Computed values

zinc-blende CdTe (F-43m, No. 216), +2% (111) biaxial strain, out-of-plane dimension fixed | r2SCAN | mean distance to the nearest neighbour: 2.867 Å | shortest distance from Te to its first shell of neighbours: 2.867 Å | longest distance from Te to its first shell of neighbours: 2.882 Å